First-principles data

Task: estimate the r2SCAN shifted to the HSE06 gap result for tetragonal barium magnesium disilicate.
Answer: refractive index in the long-wavelength limit 1.66, electronic dielectric constant 2.76, real refractive index (589 nm) 1.68, optical birefringence (λ → ∞) 0.018, birefringence at 589 nm 0.019 and ν<sub>d</sub> 63

Q: What does hybrid DFT (HSE06) give for Fe3Al2Ge3 [P-1]?
A: The theoretical electronic band gap is 0.0 eV.